Within GGA-PBEsol, wurtzite ZnS with Cd on 41.7% of the cation sites (stress-free, one quasi-random Zn28Cd20S48 cell, single domain) (remark: not checked against measurements) is found to have a piezoelectric stress coefficient e33 of 0.29 C/m², a piezoelectric stress coefficient e31 of -0.20 C/m², a piezoelectric stress coefficient e15 of -0.14 C/m² and a piezoelectric stress constant e31,f of a clamped thin film of -0.31 C/m².
the aqueous equilibrium [WO2(HPO4)(OH)(H2O)2]⁻ + H3PO4 ⇌ [WO2(H2PO4)2(OH)(H2O)]⁻ + H2O (ligand, in any protonation state: phosphate) was studied in PBE0-D3(BJ)/SMD//B3LYP-D4 with 12 explicit outer waters (remark: not checked against measurements, and ωB97M-V/SMD's mean absolute error on binding constants is 2.5 log units), where its log K at 25 °C equals -1.8.
The etch step XeF2(g) → F (on 1 Ga) + XeF (near the surface, with no covalent bond to it) (XeF2 breaking its Xe-F bond) on adsorbate-free GaP(110) (1.25 nm² cell) was studied in r2SCAN+rVV10 (remark: not checked against measurements), where its E_ads of the reactant prior to reaction (more negative = stronger binding) equals -0.73 eV and its E(product) − E(separated reactants) equals -1.28 eV.
A K_Y center in YAG (Y₃Al₅O₁₂) (in the growth that favours it most, with chemical potentials relative to the elements of -2.39 eV for K and -8.37 eV for Y) was studied in r2SCAN with HSE06 band edges (remark: not checked against measurements), where its formation energy in the -2 charge state with the Fermi level at the valence band maximum equals 7.75 eV and its midgap formation energy equals 1.50 eV.
The Be_B–C_N center in zinc-blende BN (in its lowest form at each charge) was studied in DD-r2SCAN (remark: not checked against measurements), where its P_min (q = 0), lowest principal value of the elastic dipole tensor Pij (P > 0 for expansion) equals 7.0 eV, its intermediate eigenvalue of the elastic dipole tensor in charge state 0 (positive for lattice expansion) equals 15.7 eV and its elastic dipole tensor, max. principal value (q = 0, > 0 for expansion) equals 15.7 eV.
gaseous SiI4 (name: silicon tetraiodide) was studied in G0W0@ωB97X-D3(BJ)//ωB97X-D3(BJ) (remark: not checked against measurements), where its electron binding energy of occupied level 6, numbered downward from the highest with degenerate levels taken together equals 21.5 eV and its electron binding energy of occupied level 7, numbered downward from the highest with degenerate levels taken together equals 22.8 eV.
Within r²SCAN, an In atom (bonded to 6 O; 3.40 Å from the defect) at an O vacancy with one H 4.4 Å away (charge +1; as H on metal; the missing O was bonded to 2 Ga and 1 Zn; the metals nearest to the vacant site are Ga at 1.8 Å, Ga at 2.0 Å, Zn at 2.7 Å, Zn at 2.9 Å and Zn at 3.2 Å) in amorphous InGaZnO₄ quenched at 3 K/ps (remark: such values missed their lab check, which had only other elements; a learned potential made the glass) is found to have a ¹¹⁵In quadrupole coupling C_Q (eQV_zz/h) of -136 MHz and an EFG asymmetry parameter η of 0.72.
A surface O atom (bonded to Zn, and to Cl of the adsorbate; accepting an H bond from O; 0.7 Å above the adsorbate-free surface's top heavy atom) beside reacted Cl2 (split into Cl (on Zn) and Cl (on O and Zn)) on hydroxylated (0001) slab of wurtzite ZnO (bridging OH: 5.6 nm⁻²) (coverage 0.92 per nm²) was studied in HSE06 ΔSCF on r2SCAN+rVV10 geometries (remark: its lab check passed, but had no case like this; the slab has an unscreened polarization field; the slab's own field lowers the top's lines by roughly 0.2 eV against the substrate's; other products may be lower; less sure, as electrons probably drifted into a level that the hole pulls down), where its O 1s core-level binding energy (CLBE, from the surface's pre-adsorption vacuum level, aligned to one measured peak) equals 534.68 eV and its XPS chemical shift of O 1s from the substrate component equals 1.57 eV.
Hf₀.₅Zr₀.₅O₂ in the tetragonal P42/nmc phase with 12.5% lanthanum and 6.25% molybdenum substitution on the cation sublattice (stress-free, one quasi-random Hf13Zr13La4Mo2O64 cell) was studied in r2SCAN+rVV10 (remark: the tetragonal cell is distorted, and is tetragonal only on average), where its density ρ equals 7.775 g/cm^3 and its effective IR-active phonon frequency equals 225 cm-1.
Within PBE0-D3(BJ) on r2SCAN+rVV10 geometries, the reaction Si-CH3 + HBr → Si-Br + CH4 of one molecule with one Si-CH3 bond in organosilicate glass (SiCOH) with one methyl group to each Si (modelled as Si22C22O33H66) (at one 1.85 Å bond picked for a low product, with the attacked Si bonded to 2 O and 2 C, and the leaving C to 3 H and 1 Si at angles of 111°, 111° and 112° to the bond) (remark: the glass is a bond-switching model) is found to have a theoretical zone-centre energy gap of the cell prior to the molecule's arrival of 7.66 eV, a theoretical band gap Eg of the simulation cell (Γ point, pre-reactive complex) of 7.67 eV, a theoretical HOMO–LUMO gap of the transition-state cell at Γ of 5.70 eV and a theoretical Eg (supercell, Γ, product state) of 7.70 eV.
A surface Cu atom (bonded to H and O; 1.1 Å below the adsorbate-free surface's top heavy atom; one of 3 alike) beside reacted trisilylamine (split into H8NSi3 (on Cu and O) and H (on Cu)) on bare Cu2O(111) (coverage 0.81 per nm²) was studied in r2SCAN+rVV10 (remark: another termination may be more stable; the surface is metastable, as it has a lower form; other products may be lower), where its Cu-H bond distance equals 1.66 angstrom and its Cu-O bond distance equals 1.84 angstrom.
rhodium (111) surface, bare before adsorption, with 5.4 × 10¹⁴ N atoms/cm² adsorbed (0.75 nm² cell) was studied in r2SCAN+rVV10 (remark: r2SCAN+rVV10's magnetism here may be an artefact), where its mean Bader charge (added N bonded to 3 Rh, in an hcp hollow) equals -0.68 e and its mean N-Rh bond length (added N bonded to 3 Rh, in an hcp hollow) equals 1.886 Å.
An In atom (bonded to 5 O; 3.65 Å from the defect) at an O vacancy with one H 3.2 Å away (charge -1; as H on metal; the missing O was bonded to 1 In, 1 Ga and 2 Zn; the metals nearest to the vacant site are Ga at 1.5 Å, In at 1.9 Å, Zn at 2.2 Å, In at 3.0 Å and In at 3.6 Å) in amorphous In-Ga-Zn-O (In:Ga:Zn = 2:1:2) was studied in r²SCAN (remark: not checked against measurements; a learned potential made the glass; metals trap two of the electrons, and in HSE06 such forms are almost never as stable as charge +1; without the cell's charged background, about 0.2 eV higher per unit of positive charge; with the core hole its sign may differ), where its In 1s BE shift (initial state only) vs. mean In BE of the defect-free film equals 0.27 eV and its initial-state chemical shift of the In 1s XPS binding energy from the same atom's defect-free value equals 0.07 eV.
Within HSE06 on r2SCAN geometries, a Ga atom (bonded to 4 O; 2.99 Å from the defect) at interstitial H (charge +1; as a hydroxyl; nearest metals Ga at 2.3 Å, Ga at 2.4 Å, In at 2.8 Å, Ga at 3.0 Å and Ga at 3.0 Å) in non-crystalline In-Ga oxide of metal composition In:Ga = 1:2 (remark: such values missed their lab check; a learned potential made the glass) is found to have a gallium-71 quadrupolar coupling C_Q of 18.5 MHz.
A vacancy of O next to interstitial H in cubic Sc2O3 (Ia-3) (charge 0, C1 symmetry, local vibrational mode: the 2nd highest of 2) was studied in PBEsol at r2SCAN's lattice (remark: the H fills the vacancy), where its ν_harm equals 965 cm-1.
Within r²SCAN, N on C's site next to P on Si's site in 4H-SiC (P63mc) (4H polytype, charge 0, Cs symmetry, local vibrational mode: the 2nd highest of 3, mostly of atoms other than the defect's P and N, in a phonon gap) (remark: its lab check passed, but had no case like this) is found to have a harmonic wavenumber shift on replacing ¹²C with ¹³C at a neighboring site 1.80 Å from the defect P atom of -6.4 cm-1.